Q: What does r2SCAN give for Mg3NbRh4 (I4/mmm) (remark: metallic, and in good metals electrons carry most of the heat)?
A: The ratio of bulk to shear moduli (K/G) is 1.95, the longitudinal sound velocity is 5.69 km s⁻¹, the speed of sound (transverse waves) is 3.14 km s⁻¹, the average acoustic velocity is 3.49 km s⁻¹, the Debye temperature (Θ_D) is 422 K and the minimum lattice contribution to the thermal conductivity is 1.1 W/m-K.

Task: estimate the r2SCAN result for Mg11NiSr (C2/m) (remark: metallic, and in good metals electrons carry most of the heat).
Answer: ratio of bulk to shear moduli (K/G) 2.14, longitudinal sound velocity 5.30 km s⁻¹, speed of sound (transverse waves) 2.85 km s⁻¹, average acoustic velocity 3.18 km s⁻¹, Debye temperature (Θ_D) 332 K and minimum lattice contribution to the thermal conductivity 0.76 W/m-K

Task: estimate the r2SCAN result for Cu2O4S (C2/c).
Answer: ratio of bulk to shear moduli (K/G) 2.71, longitudinal sound velocity 3.36 km s⁻¹, speed of sound (transverse waves) 1.67 km s⁻¹, average acoustic velocity 1.88 km s⁻¹, Debye temperature (Θ_D) 238 K and minimum lattice contribution to the thermal conductivity 0.68 W/m-K

Task: estimate the r2SCAN result for B12MgSi2 (Pnma).
Answer: ratio of bulk to shear moduli (K/G) 1.15, longitudinal sound velocity 12.3 km s⁻¹, speed of sound (transverse waves) 7.77 km s⁻¹, average acoustic velocity 8.55 km s⁻¹, Debye temperature (Θ_D) 1206 K and minimum lattice contribution to the thermal conductivity 3.5 W/m-K

Task: estimate the r2SCAN result for Ca2Rh3RuSi4 (P-4m2) (remark: metallic, and in good metals electrons carry most of the heat).
Answer: ratio of bulk to shear moduli (K/G) 1.61, longitudinal sound velocity 6.26 km s⁻¹, speed of sound (transverse waves) 3.65 km s⁻¹, average acoustic velocity 4.05 km s⁻¹, Debye temperature (Θ_D) 471 K and minimum lattice contribution to the thermal conductivity 1.2 W/m-K

Task: estimate the r2SCAN result for skutterudite Os4P12Pr (remark: metallic, and in good metals electrons carry most of the heat).
Answer: ratio of bulk to shear moduli (K/G) 1.55, longitudinal sound velocity 6.62 km s⁻¹, speed of sound (transverse waves) 3.90 km s⁻¹, average acoustic velocity 4.32 km s⁻¹, Debye temperature (Θ_D) 514 K and minimum lattice contribution to the thermal conductivity 1.3 W/m-K

Q: What does r2SCAN give for Ag2CuF4 (C2/m)?
A: The ratio of bulk to shear moduli (K/G) is 5.19, the longitudinal sound velocity is 3.64 km s⁻¹, the speed of sound (transverse waves) is 1.43 km s⁻¹, the average acoustic velocity is 1.62 km s⁻¹, the Debye temperature (Θ_D) is 205 K and the minimum lattice contribution to the thermal conductivity is 0.66 W/m-K.

Q: What does r2SCAN give for perovskite BaHfS3?
A: The ratio of bulk to shear moduli (K/G) is 1.72, the longitudinal sound velocity is 4.18 km s⁻¹, the speed of sound (transverse waves) is 2.39 km s⁻¹, the average acoustic velocity is 2.65 km s⁻¹, the Debye temperature (Θ_D) is 272 K and the minimum lattice contribution to the thermal conductivity is 0.59 W/m-K.